Calculated properties

compound & symmetry & system & theory & result \\
\hline
niobium phosphide & I41md & +2.25% (001) biaxial strain, out-of-plane dimension fixed & DFT-PBE & energy relative to the unstrained structure 22.55 meV atom⁻¹; mean in-plane stress σ∥ (positive = tensile) 9.450 GPa \\
WSSe & - & atomically thin sheet, in-plane εxx = εyy = +1.6% & GFN1-xTB (tight binding) & energy relative to the unstrained structure 6.185 meV atom⁻¹; average in-plane stress σ2D (+ tensile, − compressive) 1.966 N/m \\